Y6RuIr5 (Immm); DFT-r2SCAN; plasma energy: 4.60 eV; Fermi velocity v_F (rms): 7.64 ×10⁵ m/s; product of resistivity and mean free path: 19.3 ×10⁻¹⁶ Ω m²; ħω_p,min: 4.29 eV; maximum plasma frequency: 4.76 eV; product of resistivity and electron mean free path along the most favourable axis: 18.8 ×10⁻¹⁶ Ω m²
ordered ScMg0.5Zn0.5Pd2 (R-3m); DFT-r2SCAN; plasma energy: 6.22 eV; Fermi velocity v_F (rms): 6.54 ×10⁵ m/s; product of resistivity and mean free path: 8.75 ×10⁻¹⁶ Ω m²; ħω_p,min: 6.22 eV; maximum plasma frequency: 6.24 eV; product of resistivity and electron mean free path along the most favourable axis: 8.72 ×10⁻¹⁶ Ω m²